Calculated properties

r²SCAN+rVV10 run on M-phase (P21/c) HfO2 (011) film with 8 layers of metal ions and vacuum on both sides, 1 × (2 N replacing 3 O) per surface in a 37 Å² cell (remark: not checked against measurements) finished: magnitude of the surface stress f_xy (x along the 5.09 Å cell edge) = 1.57 N/m
r²SCAN ΔSCF on r²SCAN+rVV10 geometries run on α-cristobalite SiO2(101) with 4.9 single silanols per nm², Sb atom (in a molecule with no bond to the surface; bonded to 3 O) of intact adsorbed Sb(OEt)3, coverage 0.61 per nm² (remark: its lab check passed, but had no case like this; its calibration, in a metal, may not carry over; less sure, as electrons probably drifted into a level that the hole pulls down) finished: Sb 3d5/2 core-level binding energy (CLBE, from the surface's pre-adsorption vacuum level, aligned to one measured peak) = 535.92 eV